| crystal | functional | scandium-bromine distance in the activated complex (bond being broken) [angstrom] | Al–Br distance in the transition state, forming bond [angstrom] | imaginary frequency of the transition state (magnitude, rigid slab) [cm-1] | net adsorbate charge at the transition state from Bader analysis [e] | ZPE(TS) − ZPE(reactant state) [eV] |
|---|---|---|---|---|---|---|
| Al(N(CH3)2)2(ad) + ScBr3(ad) → Al(N(CH3)2)2Br(ad) + ScBr2(ad) on Al3Sc(111) (Al/Sc-terminated) | rev-vdW-DF2 | 2.87 | 2.96 | 82 | -1.13 | 0.02 |